Crystal; Space group; System; Method; Remark; Result
unimolecular gas-phase decomposition of MoO(OH)2 to MoO(OH) + OH; -; -; PBE0-D3(BJ)//ωB97X-D3(BJ); "not checked against measurements; a ground state's spin is unsure"; bond dissociation energy at 0 K 4.28 eV
amorphous Al2O3 bearing 7.2 OH groups per square nanometer; -; O atom (bonded to C and Si, and to Al of the surface) of intact adsorbed SiMe3(OEt), at a coverage of 0.90/nm²; r²SCAN+rVV10; "one small patch, and a learned potential made the glass; the surface is metastable, as it has a lower form"; "bond length O-C 1.46 Å; bond length O-Si 1.74 Å; bond length O-Al (to the surface) 1.99 Å; height above the adsorbate-free surface's top heavy atom 0.1 Å"
a-In-Ga-O (cation ratio In:Ga = 1:2); -; "Ga atom (bonded to 4 O; to 5 O without the defect; 2.62 Å from the defect) at interstitial H (charge -1; as a hydroxyl; nearest metals Ga at 2.3 Å, Ga at 2.6 Å, Ga at 2.7 Å, In at 2.8 Å and Ga at 3.1 Å)"; HSE06 on r²SCAN geometries; "such values missed their lab check; a learned potential made the glass; metals trap two of the electrons, and in HSE06 such forms are almost never as stable as charge +1; includes a lasting rearrangement of the glass"; quadrupole coupling C_Q of ⁷¹Ga 34.6 MHz
Si2N2O; Cmc21, #36; aluminum substituting for silicon, N↑ − N↓ equivalent to 1 μB at q = 0 and 0 μB at q = -1; DD-r²SCAN; such values missed their lab check; "vertical emission energy if radiative (electron capture at charge 0) 5.18 eV; vertical photoionization energy (electron release from charge -1) 7.41 eV; vertical emission energy if radiative (hole capture at charge -1) 0.64 eV; vertical photoionization energy (hole release from charge 0) 2.87 eV"